Q: What does r²SCAN on r²SCAN+rVV10 geometries give for Ca in place of Zn at the 180° domain wall on (21-30) in wurtzite ZnO (an IDB* with a kink every 2½ cells, whose step moves those kinks, charge 0, one defect per 89 Å² of wall) (remark: not checked against measurements)?
A: The binding energy of the defect to the domain wall, positive for attraction is 0.090 eV and the magnitude of the energy change of the defect from one domain to the other is 0.000 eV.